V6MnNi [Pm-3] / r2SCAN / unscreened Drude plasma energy 3.67 eV / lowest plasmon energy ħω_pl 11.62 eV / −Re(ε)/Im(ε) at a wavelength of 633 nm 0.32 / opaque-surface solar absorptance α_sol 33 % / visible light transmittance of a 10 nm film 14 % / mean imaginary part of the interband dielectric function from 800 to 2500 nm 68
Sc₄MnPt₅ [No. 123] / r2SCAN / unscreened Drude plasma energy 6.47 eV / minimum unscreened ħω_p over polarizations 5.80 eV / lowest plasmon energy ħω_pl 11.86 eV / −Re(ε)/Im(ε) at a wavelength of 633 nm 0.86 / opaque-surface solar absorptance α_sol 35 % / visible light transmittance of a 10 nm film 49 %